Simulation summary

| Compound | Symmetry | Functional | Energy above the hull (EAH) [meV/atom] | Atomization energy per atom [eV atom⁻¹] | D$_{calc}$ [g/cm^3] | measured |
|---|---|---|---|---|---|---|
| orthorhombic barium aluminate | Ama2 | r2SCAN meta-GGA | 0.0 | 6.27 | 4.08 | BaAl2O4 (P63): density = 3.99 g/cm³ |
| Sr2MoO5 | P1 | r2SCAN meta-GGA | 69 | 5.69 | 4.44 | - |